{"formula": "BaV2O6", "sg": "C222", "case": "S substituting for O (site 1 of 5), 1 in 18", "xc": "vdW-DF2", "substitution energy [eV]": 3.46}
{"formula": "Ir₄Co", "sg": "I4/m, tetragonal", "case": "(110) face, 12.6 Å film", "xc": "PBEsol", "mean distance to the nearest neighbour [Å]": 2.571, "distance between the film's outermost nuclei [Å]": 11.38, "shortest distance between two atoms [Å]": 2.501}
{"formula": "Zr3Ni4Si4", "sg": "Immm", "case": "neutral Si interstitial, 33-atom cell", "xc": "r2SCAN", "largest shift of a host atom [Å]": 1.084}
{"formula": "Y₃ScIr₄", "sg": "P4/mmm, tetragonal", "xc": "PET-OMat-S (machine-learned potential)", "lowest optical phonon at the zone centre (negative if imaginary) [cm⁻¹]": 52.48}
{"formula": "Cd₃ZnS₃Te", "sg": "P3m1, trigonal", "xc": "Stillinger-Weber (force field)", "bulk modulus [GPa]": 70}
{"formula": "BaGa₂Te₄", "sg": "Cccm, orthorhombic", "xc": "r2SCAN", "volume [Å³ per atom]": 36.1}
{"formula": "CsClF₂", "sg": "C2/m, monoclinic", "case": "S_Cl defect, 1 in 8", "xc": "LC-ωPBE", "remark": "doubtful", "theoretical widest gap near the Fermi level [eV]": 8.159}
{"formula": "Cu₄Sb₄Se₃STe₄", "sg": "Pm, monoclinic", "xc": "rev-vdW-DF2", "remark": "doubtful: the gap is so narrow that the bands may be inverted", "hole mass (harmonic mean over directions) [m_e]": 0.501}
{"formula": "BaMg₂AgSi", "sg": "I4mm, tetragonal", "case": "(100) face, 4.5 Å film", "xc": "r2SCAN+SOC", "surface energy [J/m²]": 0.77}
{"formula": "HfTaPt₂Si₂", "sg": "Pmn2₁, orthorhombic", "xc": "r2SCAN", "mean distance from Ta to its 15 nearest neighbours [Å]": 2.996}
{"formula": "CuAlTe₂", "case": "2D form", "xc": "PBEsol", "ionization potential [eV]": 4.51}
{"formula": "Ba2SrIrO6", "sg": "C2/m", "xc": "LDA", "remark": "doubtful: it includes the strain energy of another functional's geometry", "energy of mixing from Ba3IrO6 and Sr3IrO6 in the C2/m structure [meV/atom]": -74.65}
{"formula": "RhNiCuGa", "sg": "F4̄3m, cubic", "case": "(110) face, 6.1 Å film", "xc": "PBEsol", "theoretical band gap [eV]": 0.00}
{"formula": "Hf₂NiC", "sg": "Cmcm, orthorhombic", "xc": "PBEsol", "remark": "without LO-TO splitting", "highest zone-center phonon frequency [cm⁻¹]": 629}
{"formula": "MgRh2Si", "sg": "Fm-3m", "case": "neutral Mg vacancy, 32-atom cell, from the pure elements", "xc": "PBEsol", "formation energy [eV]": 0.80}
{"formula": "Bi₃InSb₂Te₉", "case": "2D form", "xc": "MS1", "remark": "doubtful", "ionization potential [eV]": 5.20}